Calculated properties

PET-OMAD-S (machine-learned potential) predicts that Ti2Pt2SiGe [P-4m2, tetragonal] has a Voigt–Reuss–Hill shear modulus of 64.05 GPa, a modulus of elasticity (Hill average) of 170.0 GPa, an elastic constant C11 of 262.4 GPa, an elastic constant C12 of 94.80 GPa, an elastic constant C13 of 134.7 GPa and an elastic constant C33 of 222.1 GPa. PBE+U gives BaCdFe4O8 [Imm2, orthorhombic] a mean atomic volume of 15 Å³/atom. PBEsol predicts that CsTlTiF6 [P3m1, trigonal] (-1% uniaxial deformation along [11-20]) (remark: doubtful) has a direction-averaged hole mass mh (harmonic mean) of 2.631 m_e. PBE predicts that In4AsN3 [P-43m] (-1.5% uniaxial strain along [001]) has a mean atomic volume of 19 Å³/atom. PBE+U gives Ba2Mn2O5 [Ima2] a mean atomic volume of 16 Å³/atom. Measurements on PbTe (Fm-3m) find a shear modulus of 22 GPa (cubic, 293 K, polycrystal average from single-crystal data), a Young's modulus of 58 GPa, a Poisson's ratio of 0.26, a longitudinal speed of sound of 2910 m/s, or 2.91 km/s (rock-salt, ultrasonic), a transverse speed of sound of 1600 m/s (NaCl type) and a Debye temperature of 125 K (cubic, single crystal). PET-OMat-S (machine-learned potential) gives rock-salt PbTe a Voigt–Reuss–Hill shear modulus of 17.62 GPa, a modulus of elasticity (Hill average) of 45.64 GPa, an isotropic Poisson ratio (VRH) of 0.295, a longitudinal sound velocity vl (polycrystalline) of 2.781 km/s, a polycrystalline transverse sound velocity of 1.500 km/s and a θD from the mean sound velocity of 151.7 K. r2SCAN predicts that GeBiSbTe4 [C2/m, monoclinic] (biaxial ε∥ = +1%, (010) plane) has a mean atomic volume of 31 Å³/atom. PBE gives DyCoHg3 [Pm-3m, cubic] a lattice constant a of 6.836 Å.